{"formula": "SiGe", "sg": "P3m1, no. 156", "xc": "PBEsol", "mean atomic volume [Å3/atom]": 21.4}